DFT results

r2SCAN meta-GGA gives Fe3Co2Al in No. 123 a formation enthalpy of -0.24 eV atom⁻¹.
r2SCAN meta-GGA gives BaCu2 in No. 191 a formation enthalpy of 0.01 eV atom⁻¹.